Compound  Space group  Case  Method  Remark  Result
monoclinic HfO2  -  Lu_Hf–Si_Hf complex  PBE0  some electrons of Lu_Hf–Si_Hf(-2) may be the host's own  E_bind for Lu_Hf[−1] + Si_Hf[−1] → (Lu_Hf–Si_Hf)[−2] (energy released on pairing) 0.07 eV
HfAs2O7  P2_1/c, no. 14  H_i center, in the growth that favours it most  r²SCAN with HSE06 band edges  -  E_f(q = +1, EF = E_VBM) -2.48 eV; E_f(q = 0, EF = E_VBM) 2.08 eV; E_f(q = -1, EF = E_VBM) 5.39 eV
Ge0.756Zn0.244Te  R3m, no. 160  random mixed crystal  r²SCAN+rVV10  The semilocal gap was 0.06 eV narrower at other k-points than at the end members' valleys, so the gap is too wide by about that  E_form -0.1 eV/atom
keithconnite (Pd20Te7)  -  neutral V_Te center, site 3a at 0 0 0, Te-rich  DFT-r2SCAN  -  E_form 2.1 eV